DFT results

| compound | space group | system | method | remark | result |
|---|---|---|---|---|---|
| Al on Ti's site in amorphous Ti38B25N37 | - | mean over sites | r2SCAN | a learned potential made the glass | atoms-in-molecules (AIM) charge on Al 2.40 e; VB(Al) 4.2 Å^3; Al magnetic moment 0.0 μ_B; distance between Al and the closest atom 1.92 angstrom |
| gaseous PtMe(cod) | - | name: (1,5-cyclooctadiene)(methyl)platinum | ωB97M-V without VV10//ωB97X-D3(BJ) | not checked against measurements | static isotropic electronic polarizability α_iso 21.0 Å^3 |
| wurtzite Al0.67Sc0.33N with Ga on 33.3% of the cation sites | - | stress-free, one quasi-random Sc16Al16Ga16N48 cell | r2SCAN+rVV10 | - | V per cation 23.74 Å^3; c/a ratio 1.556; average internal cell parameter u, in units of c 0.3899 |
| boron nitride (BN) | #216 | antimony replacing nitrogen at the intrinsic stacking fault on the (111) plane, in the q = 0 charge state | r2SCAN | - | antimony Bader net charge at the nearest site to the fault plane 0.53 e; nearest-neighbour distance of Sb at the site closest to the fault plane 1.93 angstrom; antimony Bader net charge away from the fault (bulk-like site) 0.54 e; Sb nearest-neighbour distance far from the fault plane 1.923 angstrom; relaxation volume at a bulk-like site far from the fault plane 20.2 Å^3 |
| polar orthorhombic (Pca21) ZrO2 with Te on 3.12% of the cation sites | - | zero stress, single Zr31TeO64 SQS, single domain, axis 1 ∥ long axis, axis 3 ∥ P (fluorite reference) | HSE06 | not checked against measurements | e33 piezoelectric coefficient -1.20 C/m²; e31 piezoelectric coefficient -1.95 C/m²; e32 piezoelectric coefficient -1.62 C/m²; e15 piezoelectric coefficient -0.32 C/m²; e24 piezoelectric coefficient 0.64 C/m² |
| amorphous SiO2 with 4.1 OH per nm² | - | reaction OH* + MeSO3H → O3SMe* + H2O (MeSO3H = methanesulfonic acid), 1.45 nm² cell | r2SCAN+rVV10 | not checked against measurements; one patch of a glass that a learned potential made; the slab has a lower form | energy of the adsorbed products relative to the separated reactants -0.84 eV; net reaction energy with reactants and products at infinite separation -0.40 eV; energy of desorption of the volatile product 0.44 eV |
| SiCl4 adsorbed on the bare a-InGaZnO4 surface (a = amorphous) | - | coverage 0.86 per nm², reacted: split into SiCl3 (on O and Zn) and Cl (on Ga), 1 Si-Cl bond opened | r2SCAN+rVV10 | not checked against measurements; one small patch, and a learned potential made the glass; other products may be lower | adsorption energy of the reacted state relative to the gas-phase molecule (negative if exothermic) -3.12 eV |
| bare Ru(0001) versus amorphous HfO2 with 6.7 OH per nm² | - | initial uptake of MoO2Cl2 after the inhibitor 3-hexyne (100 Pa; a layer with a one-molecule gap in each cell wherever it stays), precursor at 10 Pa | transition-state theory on rev-vdW-DF2//r2SCAN+rVV10 (no better than guessing on published processes) | this method missed its lab check on sticking probabilities; first steps on ideal surfaces, not a film's selectivity; one patch of a glass that a learned potential made; the limits are for a further step that takes 1 s or no time; this approach missed its lab check on selectivity; uptake on Ru(0001) is rough | lower bound on the orders of magnitude by which uptake is faster on Ru(0001) than on HfO2 at 250 °C -2.7; lower bound on the orders of magnitude by which uptake is faster on Ru(0001) than on HfO2 at 400 °C -2.9; lower bound on the orders of magnitude by which uptake is faster on Ru(0001) than on HfO2 at 550 °C -4.1; upper estimate of log10 of the uptake rate on Ru(0001) relative to HfO2 at 250 °C 0.0; upper estimate of log10 of the uptake rate on Ru(0001) relative to HfO2 at 400 °C -0.1; upper estimate of log10 of the uptake rate on Ru(0001) relative to HfO2 at 550 °C -0.1 |
| gas-phase dissociation MoCpF → MoF + Cp | - | - | CCSD(T)//ωB97X-D3(BJ) | not checked against measurements; some of this molecule's thresholds have a large triples correction | bond cleavage energy at 0 K 4.17 eV |
| gaseous ReO⁻ | - | quintet, anion of: rhenium monoxide | ωB97X-D3(BJ) | - | Re–O separation 1.742 angstrom |
| SiBCN (amorphous, 8 at% H, model formula Si28B24N54C8H10) | - | reaction B-C + NH3 → B-NH2 + H-C of one molecule with one B-C bond, at one 1.64 Å bond picked for a low transition state and for a low product, with the attacked B bonded to 1 N and 2 C, and the leaving C to 2 B and 2 Si at angles of 91°, 117° and 121° to the bond | PBE0-D3(BJ) on r2SCAN+rVV10 geometries | not checked against measurements; the glass is a bond-switching model; this glass's gap and easiest reactions may be those of defects | E(pre-reaction complex) − E(empty glass) − E(free molecule) -1.49 eV |
| SiH4 adsorbed on Si(100)-(2×1) with one NH2 and one H per dimer, all NH2 on the same side of the row | - | not dissociated, surface concentration 0.85E14 cm-2 | r2SCAN+rVV10 | - | surface distortion energy 0.01 eV; deformation energy of the adsorbate 0.00 eV; interaction term of the adsorption energy, with adsorbate and surface in their deformed geometries -0.21 eV; E_ads,nl (nonlocal dispersion part of the adsorption energy) -0.14 eV; ΔZPE_ads 0.04 eV; top harmonic vibrational wavenumber of the adsorbate 2249 cm⁻¹ |